La$_{3}$Al$_{5}$O$_{12}$ garnet, gap: HSE06, wavelength: 589, thickness: 500
functional: r²SCAN with independent particles and HSE06's gap, where absorption reaches 1 per μm
remark: 0.71 eV above the gap
photon energy at which the absorption coefficient reaches 1 μm⁻¹: 5.95 eV

barium molybdenum oxide (Ba$_{3}$Mo$_{2}$O$_{9}$) (R$\bar{3}$c, rhombohedral), gap: HSE06, wavelength: 589, thickness: 500
functional: r²SCAN with independent particles and HSE06's gap, where absorption reaches 1 per μm
remark: by direct transitions alone, 0.13 eV above the indirect gap
photon energy at which the absorption coefficient reaches 1 μm⁻¹: 4.49 eV

α-MnB$_{2}$O$_{4}$, gap: HSE06, wavelength: 589, thickness: 500
functional: r²SCAN+U with independent particles and HSE06's gap, where absorption reaches 1 per μm
photon energy at which the absorption coefficient reaches 1 μm⁻¹: 6.28 eV

barium hafnium nitride (BaHfN$_{2}$) (P4/nmm, tetragonal), gap: HSE06, wavelength: 589, thickness: 500
functional: r²SCAN+rVV10 with independent particles and HSE06's gap, where absorption reaches 1 per μm
remark: by direct transitions alone, 0.05 eV above the indirect gap
photon energy at which the absorption coefficient reaches 1 μm⁻¹: 2.29 eV

BiZn$_{2}$FeTi$_{2}$(PO$_{4}$)$_{6}$ (R3, rhombohedral), gap: own, wavelength: 589, thickness: 500
functional: r²SCAN+U with independent particles and r²SCAN+U's gap, where absorption reaches 1 per μm
remark: by direct transitions alone, 0.07 eV above the indirect gap
photon energy at which the absorption coefficient reaches 1 μm⁻¹: 2.29 eV

CaSiP$_{2}$ (P4$_{1}$2$_{1}$2, tetragonal), gap: HSE06, wavelength: 589, thickness: 500
functional: r²SCAN with independent particles and HSE06's gap, where absorption reaches 1 per μm
remark: 0.59 eV above the gap
photon energy at which the absorption coefficient reaches 1 μm⁻¹: 2.31 eV

Mg$_{3}$NF$_{3}$ (Pm$\bar{3}$m, cubic), gap: HSE06, wavelength: 589, thickness: 500
functional: r²SCAN with independent particles and HSE06's gap, where absorption reaches 1 per μm
photon energy at which the absorption coefficient reaches 1 μm⁻¹: 5.34 eV

CrMo7Br16Cl8 (Cm), gap: HSE06, wavelength: 589, thickness: 500
functional: r²SCAN+U+rVV10 with independent particles and HSE06's gap, where absorption reaches 1 per μm
remark: by direct transitions alone, 0.18 eV above the indirect gap
photon energy at which the absorption coefficient reaches 1 μm⁻¹: 2.52 eV

tetragonal spinel manganese orthotitanate, gap: HSE06, wavelength: 589, thickness: 500
functional: r²SCAN+U with independent particles and HSE06's gap, where absorption reaches 1 per μm
remark: by direct transitions alone, 0.29 eV above the indirect gap
photon energy at which the absorption coefficient reaches 1 μm⁻¹: 3.06 eV

magnesium cadmium selenide (MgCd$_{4}$Se$_{5}$) (I$\bar{4}$, tetragonal), gap: HSE06, wavelength: 589, thickness: 500
functional: r²SCAN with independent particles and HSE06's gap, where absorption reaches 1 per μm
photon energy at which the absorption coefficient reaches 1 μm⁻¹: 1.91 eV

wurtz-stannite Cu$_{2}$MgSiS$_{4}$, gap: HSE06, wavelength: 589, thickness: 500
functional: r²SCAN with independent particles and HSE06's gap, where absorption reaches 1 per μm
photon energy at which the absorption coefficient reaches 1 μm⁻¹: 3.32 eV

monoclinic lithium zirconate, gap: HSE06, wavelength: 589, thickness: 500
functional: r²SCAN with independent particles and HSE06's gap, where absorption reaches 1 per μm
remark: 0.50 eV above the gap
photon energy at which the absorption coefficient reaches 1 μm⁻¹: 6.03 eV

Cu2Al2Se3S (C2), gap: own, wavelength: 589, thickness: 500
functional: r²SCAN with independent particles and B3LYP's gap, where absorption reaches 1 per μm
photon energy at which the absorption coefficient reaches 1 μm⁻¹: 2.79 eV

monoclinic strontium iron tungstate, gap: HSE06, wavelength: 589, thickness: 500
functional: r²SCAN+U with independent particles and HSE06's gap, where absorption reaches 1 per μm
photon energy at which the absorption coefficient reaches 1 μm⁻¹: 2.14 eV